First-principles data

Formula & Symmetry & Case & Method & Result \\
\hline
Hf$_2$NbCN$_2$ & No. 156 & - & r2SCAN meta-GGA & resistivity–mean free path product in the basal plane 7.921 10⁻¹⁶ Ω m²; c-axis resistivity scaling figure of merit (ρ$_{0λ}$) 14.96 10⁻¹⁶ Ω m²; isotropic Poisson ratio (VRH) 0.227; polycrystalline longitudinal sound velocity 6.639 km s⁻¹; transverse sound velocity v$_t$ of the polycrystalline aggregate 3.946 km s⁻¹; elastic Debye temperature θ$_D$ 574.8 K \\
fcc Al & - & -0.75% isotropic strain within the (001) plane & DFT (PBEsol) & resistivity–mean free path product in the basal plane 5.037 10⁻¹⁶ Ω m²; c-axis resistivity scaling figure of merit (ρ$_{0λ}$) 4.944 10⁻¹⁶ Ω m² \\
NbGa3 & I4/mmm & - & DFT (PBEsol) & resistivity–mean free path product in the basal plane 51.22 10⁻¹⁶ Ω m²; c-axis resistivity scaling figure of merit (ρ$_{0λ}$) 35.47 10⁻¹⁶ Ω m² \\
niccolite (NiAs) & - & +1.5% strain along the [0001] axis, no transverse cell relaxation & DFT (PBEsol) & resistivity–mean free path product in the basal plane 8.412 10⁻¹⁶ Ω m²; c-axis resistivity scaling figure of merit (ρ$_{0λ}$) 7.904 10⁻¹⁶ Ω m²; strain energy per atom 2.352 meV/atom; longitudinal stress in uniaxial tension (+) or compression (−) 3.481 GPa \\
hcp Ca & No. 194 & relaxed from Cmcm & r2SCAN meta-GGA & resistivity–mean free path product in the basal plane 18.34 10⁻¹⁶ Ω m²; c-axis resistivity scaling figure of merit (ρ$_{0λ}$) 14.23 10⁻¹⁶ Ω m²; energy relative to fcc 6.44 meV/atom \\
Cu3Au-type HfRh$_3$ & - & -2.4% isotropic strain within the (001) plane & r2SCAN meta-GGA & resistivity–mean free path product in the basal plane 7.108 10⁻¹⁶ Ω m²; c-axis resistivity scaling figure of merit (ρ$_{0λ}$) 7.650 10⁻¹⁶ Ω m²; strain energy per atom 20.85 meV/atom; mean in-plane stress (negative in compression) -9.613 GPa \\
Y$_2$C & No. 166 & P = 6 GPa & DFT (PBEsol) & resistivity–mean free path product in the basal plane 13.66 10⁻¹⁶ Ω m²; c-axis resistivity scaling figure of merit (ρ$_{0λ}$) 24.21 10⁻¹⁶ Ω m² \\
LaCu$_2$ & No. 191 & P = 2.5 GPa & DFT-LDA & resistivity–mean free path product in the basal plane 9.122 10⁻¹⁶ Ω m²; c-axis resistivity scaling figure of merit (ρ$_{0λ}$) 14.85 10⁻¹⁶ Ω m² \\
HfAl$_2$ & No. 139 & lattice parameters set to TiAl$_2$ values & DFT (PBEsol) & resistivity–mean free path product in the basal plane 11.71 10⁻¹⁶ Ω m²; c-axis resistivity scaling figure of merit (ρ$_{0λ}$) 11.71 10⁻¹⁶ Ω m² \\
AuCu3-type LaPd$_3$ & - & -3.6% isotropic strain within the (001) plane & DFT (PBEsol) & resistivity–mean free path product in the basal plane 18.07 10⁻¹⁶ Ω m²; c-axis resistivity scaling figure of merit (ρ$_{0λ}$) 17.32 10⁻¹⁶ Ω m²; strain energy per atom 28.54 meV/atom; mean in-plane stress (negative in compression) -8.069 GPa \\
PdTe$_2$ & No. 164 & +2.4% isotropic strain within the (0001) plane & r2SCAN meta-GGA & resistivity–mean free path product in the basal plane 13.87 10⁻¹⁶ Ω m²; c-axis resistivity scaling figure of merit (ρ$_{0λ}$) 16.80 10⁻¹⁶ Ω m²; strain energy per atom 10.85 meV/atom; mean in-plane stress (negative in compression) 2.844 GPa \\
TiGe$_3$ & No. 139 & - & DFT (PBEsol) & resistivity–mean free path product in the basal plane 9.088 10⁻¹⁶ Ω m²; c-axis resistivity scaling figure of merit (ρ$_{0λ}$) 9.354 10⁻¹⁶ Ω m² \\
ZnPt & P-6m2 & on the lattice of LiPt & r2SCAN meta-GGA & resistivity–mean free path product in the basal plane 7.001 10⁻¹⁶ Ω m²; c-axis resistivity scaling figure of merit (ρ$_{0λ}$) 6.649 10⁻¹⁶ Ω m² \\
NiRu & No. 123 & - & r2SCAN meta-GGA & resistivity–mean free path product in the basal plane 4.455 10⁻¹⁶ Ω m²; c-axis resistivity scaling figure of merit (ρ$_{0λ}$) 4.543 10⁻¹⁶ Ω m² \\
rock-salt LaS & Fm-3m & +2% biaxial strain in the (001) plane, other dimensions held & DFT (PBEsol) & resistivity–mean free path product in the basal plane 11.71 10⁻¹⁶ Ω m²; c-axis resistivity scaling figure of merit (ρ$_{0λ}$) 10.77 10⁻¹⁶ Ω m²; strain energy per atom 13.99 meV/atom; mean in-plane stress (negative in compression) 4.288 GPa \\
ε-ZrH2 & I4/mmm & - & DFT (PBE) & resistivity–mean free path product in the basal plane 19.79 10⁻¹⁶ Ω m²; c-axis resistivity scaling figure of merit (ρ$_{0λ}$) 17.92 10⁻¹⁶ Ω m² \\
Hf$_2$CP & No. 166 & - & DFT (PBEsol) & resistivity–mean free path product in the basal plane 10.10 10⁻¹⁶ Ω m²; c-axis resistivity scaling figure of merit (ρ$_{0λ}$) 27.97 10⁻¹⁶ Ω m² \\
AlB2-type ScB2 & P6/mmm & - & DFT (PBE) & resistivity–mean free path product in the basal plane 9.387 10⁻¹⁶ Ω m²; c-axis resistivity scaling figure of merit (ρ$_{0λ}$) 11.43 10⁻¹⁶ Ω m² \\
RuMo & No. 166 & lattice parameters set to RuRh values & r2SCAN meta-GGA & resistivity–mean free path product in the basal plane 3.965 10⁻¹⁶ Ω m²; c-axis resistivity scaling figure of merit (ρ$_{0λ}$) 5.703 10⁻¹⁶ Ω m² \\
rocksalt TiN & - & -2% strain applied along the [111] axis & RPBE & resistivity–mean free path product in the basal plane 6.231 10⁻¹⁶ Ω m²; c-axis resistivity scaling figure of merit (ρ$_{0λ}$) 5.947 10⁻¹⁶ Ω m²; strain energy per atom 4.955 meV/atom; longitudinal stress in uniaxial tension (+) or compression (−) -8.099 GPa \\
Ag2InSn & P4/mmm & - & r2SCAN meta-GGA & resistivity–mean free path product in the basal plane 8.962 10⁻¹⁶ Ω m²; c-axis resistivity scaling figure of merit (ρ$_{0λ}$) 10.77 10⁻¹⁶ Ω m² \\
TiTaAl$_2$ & No. 123 & - & DFT (PBEsol) & resistivity–mean free path product in the basal plane 9.733 10⁻¹⁶ Ω m²; c-axis resistivity scaling figure of merit (ρ$_{0λ}$) 10.23 10⁻¹⁶ Ω m²; isotropic Poisson ratio (VRH) 0.287; polycrystalline longitudinal sound velocity 5.687 km s⁻¹; transverse sound velocity v$_t$ of the polycrystalline aggregate 3.107 km s⁻¹; elastic Debye temperature θ$_D$ 408.8 K \\
AlB2-type YB$_2$ & - & - & DFT (PBEsol) & resistivity–mean free path product in the basal plane 10.10 10⁻¹⁶ Ω m²; c-axis resistivity scaling figure of merit (ρ$_{0λ}$) 14.27 10⁻¹⁶ Ω m² \\
face-centered cubic Pd & - & +2.25% isotropic strain within the (001) plane & r2SCAN meta-GGA & resistivity–mean free path product in the basal plane 4.399 10⁻¹⁶ Ω m²; c-axis resistivity scaling figure of merit (ρ$_{0λ}$) 4.455 10⁻¹⁶ Ω m²; strain energy per atom 4.343 meV/atom; mean in-plane stress (negative in compression) 1.743 GPa \\